Relaxed structures from a DFT study of these cases, among others:
- the reaction 1/2 Cl2(g) → Cl(surface) on initially bare 4H-SiC(11-20), after adsorbing 1.9 Cl per nm²
- the reaction Cl(g) → Cl(surface) on initially bare 4H-SiC(11-20), after adsorbing 1.9 Cl per nm²
- the reaction HCl(g) → Cl(surface) + 1/2 H2(g) on initially bare 4H-SiC(11-20), after adsorbing 1.9 Cl per nm²
- the removal of one surface atom as SiCl(g) on initially bare 4H-SiC(11-20), after adsorbing 1.9 Cl per nm²
- the removal of one surface atom as Si(g) on bare 4H-SiC(11-20)
- the reaction 1/2 Cl2(g) → Cl(surface) on initially bare 4H-SiC(11-20), after adsorbing 3.7 Cl per nm²
- the reaction Cl(g) → Cl(surface) on initially bare 4H-SiC(11-20), after adsorbing 3.7 Cl per nm²
- the reaction HCl(g) → Cl(surface) + 1/2 H2(g) on initially bare 4H-SiC(11-20), after adsorbing 3.7 Cl per nm²

They can include metastable forms and reference structures, such as a clean host or a free molecule. Learned potentials proposed many of the starting structures, and made any amorphous part.

The surface at one coverage (C56Cl20Si56), relaxed in r2SCAN+rVV10 with the first 48 atoms held:
132
Lattice="10.6518 0 0 0 10.0683 0 0 0 29" pbc="T T F"
C 5.323 3.176 2
C 10.648 3.176 2
C 0.009 8.21 2
C 5.334 8.21 2
C 3.58 0.685 2.093
C 8.906 0.686 2.093
C 1.751 5.72 2.093
C 7.077 5.72 2.093
Si 0.177 4.915 2.233
Si 5.503 4.915 2.233
Si 5.154 9.95 2.233
Si 10.48 9.95 2.233
Si 3.742 2.418 2.278
Si 9.068 2.418 2.278
Si 1.589 7.452 2.278
Si 6.915 7.453 2.278
Si 2.654 0.008 3.533
Si 7.98 0.009 3.532
C 0.896 0.635 3.545
C 6.222 0.635 3.545
Si 0.884 2.519 3.497
Si 6.21 2.519 3.497
Si 2.677 5.043 3.533
Si 8.003 5.043 3.533
C 4.435 5.669 3.545
C 9.761 5.669 3.545
Si 4.447 7.553 3.497
Si 9.773 7.553 3.497
C 2.646 3.164 3.559
C 7.971 3.164 3.558
C 2.685 8.198 3.559
C 8.011 8.198 3.559
C 3.536 0.614 5.109
C 8.862 0.615 5.109
Si 3.553 2.506 5.117
Si 8.879 2.507 5.117
C 0.009 3.133 5.095
C 5.335 3.133 5.095
Si 0.018 5.021 5.114
Si 5.344 5.021 5.114
C 1.795 5.648 5.109
C 7.121 5.649 5.109
Si 1.778 7.54 5.117
Si 7.104 7.542 5.118
C 5.322 8.167 5.095
C 10.648 8.167 5.095
Si 5.313 10.055 5.114
Si 10.639 10.055 5.114
C 0.888 0.619 6.644
Si 0.88 2.513 6.632
Si 6.219 2.515 6.63
C 7.99 3.149 6.625
Si 2.676 5.025 6.633
C 4.453 5.645 6.625
C 9.773 5.646 6.606
Si 4.458 7.532 6.632
Si 9.766 7.532 6.637
Si 2.658 10.056 6.63
Si 7.985 10.059 6.648
C 6.203 0.616 6.672
C 2.659 3.138 6.655
Si 7.993 5.04 6.659
C 2.682 8.166 6.658
C 7.985 8.171 6.686
Si 5.303 0.016 8.236
C 3.517 0.6 8.166
C 8.882 0.648 8.162
Si 3.545 2.481 8.184
Si 8.864 2.536 8.195
C 5.298 3.13 8.182
C 10.65 3.141 8.169
Si 5.351 5.027 8.188
Si 10.618 5.039 8.191
C 1.753 5.635 8.174
C 7.098 5.657 8.232
Si 1.757 7.523 8.167
C 0.025 8.192 8.166
C 5.35 8.207 8.226
Si 10.638 10.063 8.174
Si 7.13 7.532 8.282
Si 4.292 7.421 9.504
Si 6.343 2.509 9.592
C 7.981 3.139 9.646
Si 2.727 4.957 9.585
C 4.343 5.702 9.56
C 9.735 5.705 9.582
Si 2.657 0.02 9.732
Si 7.98 0.079 9.669
Si 0.853 2.503 9.677
Si 8.127 4.949 9.693
Si 9.788 7.471 9.655
C 0.841 0.619 9.763
C 6.205 0.644 9.822
C 2.628 3.114 9.769
C 2.623 8.188 9.762
C 8.07 8.269 9.766
C 3.585 0.598 11.138
Si 3.396 2.328 11.3
Si 1.753 7.711 11.307
C 10.632 8.131 11.311
Si 10.594 10.017 11.269
Si 5.276 0.124 11.448
C 8.732 0.188 11.395
Cl 0.03 3.226 11.411
Cl 5.329 3.398 11.356
Cl 1.858 5.594 11.518
Cl 7.318 5.606 11.546
Si 7.951 8.407 11.631
C 6.133 8.592 12.173
Cl 8.302 1.725 12.327
C 9.624 7.75 12.366
Cl 2.711 8.209 13.006
Cl 0.647 0.53 13.095
Cl 2.852 3.051 13.149
C 5.665 7.986 13.224
Cl 5.527 1.039 13.335
C 9.694 7.257 13.623
Cl 4.818 5.639 13.994
Cl 8.096 6.982 14.308
C 5.267 7.319 14.286
Si 8.577 1.936 14.504
Cl 1.6 5.541 14.66
Cl 7.169 3.322 14.864
Cl 10.309 2.802 15.014
Si 0.178 6.908 15.086
Cl 8.3 0.155 15.357
Cl 0.937 8.639 15.831
Si 5.056 7.888 16.056
Cl 4.353 9.788 16.135
Cl 9.865 6.068 16.681
Cl 3.754 6.659 17.004
Cl 6.757 7.813 17.172
